According to DFT (PBEsol), tetragonal HfTa$_2$N [No. 129] (remark: without LO-TO splitting) has a highest optical phonon frequency at Γ of 578 1/cm.
According to DFT (PBEsol), rhombohedral Sr$_2$MgZn [No. 160] (remark: without LO-TO splitting) has a highest optical phonon frequency at Γ of 237 1/cm.